Calculated properties

r2SCAN+rVV10 run on Ga4Al3N7 (space group R3m) finished: m_e* = 0.36 m_0
PBEsol+D3(BJ) run on CO2 (space group P4_2/mnm), at 2 gigapascals finished: m_e* = 0.88 m_0